{"formula": "CaB₂S₃O₁₃", "sg": "P2₁/m", "xc": "DFT (r2SCAN)", "mean atoms-in-molecules (AIM) basin volume for Ca [Å^3]": 12.4, "mean atoms-in-molecules (AIM) basin volume for B [Å^3]": 1.2, "mean atoms-in-molecules (AIM) basin volume for S [Å^3]": 3.4, "mean atoms-in-molecules (AIM) basin volume for O [Å^3]": 14.6}
{"formula": "Pd4Sn3Ge", "sg": "Pm", "xc": "DFT (r2SCAN)", "remark": "metallic, and in good metals electrons carry most of the heat", "bulk modulus divided by modulus of rigidity": 2.90, "longitudinal sound velocity [km/s]": 4.19, "shear sound velocity [km/s]": 2.04, "Debye-averaged speed of sound [km/s]": 2.29, "Debye temp. [K]": 257, "κ_L,min [W/(m K)]": 0.65}
{"formula": "Rb₂PtNpO₆", "sg": "I4/mmm", "xc": "DFT (r2SCAN)", "Rb 4p electron count per atom (filled states)": 6.0, "centre of gravity of the occupied Rb 4p states with respect to the Fermi energy [eV]": -10.29, "Pt 5d electron count per atom (filled states)": 7.7, "centre of gravity of the occupied Pt 5d states with respect to the Fermi energy [eV]": -3.57, "Np 6d electron count per atom (filled states)": 1.8, "centre of gravity of the occupied Np 6d states with respect to the Fermi energy [eV]": -4.64}
{"formula": "CrAlSi", "sg": "Fdd2", "xc": "DFT (r2SCAN)", "elastic stiffness C11 [GPa]": 360, "elastic stiffness C12 [GPa]": 110, "elastic stiffness C13 [GPa]": 42.5, "elastic stiffness C22 [GPa]": 413, "elastic stiffness C23 [GPa]": 54.7, "elastic stiffness C33 [GPa]": 333}
{"formula": "Hf₆ZnAs₂", "sg": "P6̄2m", "xc": "DFT (r2SCAN)", "K_0 [GPa]": 138}
{"formula": "TbBe3P3", "sg": "R-3", "xc": "DFT (r2SCAN)", "electron density-of-states effective mass [m0]": 1.5, "effective DOS N_c (T = 300 K) [cm^-3]": 4.8e+19, "CB1–CB2 separation [eV]": 0.46, "effective mass of holes [m0]": 0.34, "valence band DOS mass [m0]": 0.60, "valence band effective density of states N_v at room temperature [cm^-3]": 1.2e+19}
{"formula": "Ta₄Nb₃Mo₄", "sg": "C2/m", "xc": "DFT (r2SCAN)", "calculated E_g (with SOC) [eV]": 0.00}
{"formula": "LuMoO₄Br", "sg": "P1̄", "xc": "DFT (r2SCAN)", "mean Bader charge on lutetium atoms [e]": 2.26, "mean Bader charge on molybdenum atoms [e]": 2.78, "mean Bader charge on oxygen atoms [e]": -1.08, "mean Bader charge on bromine atoms [e]": -0.70}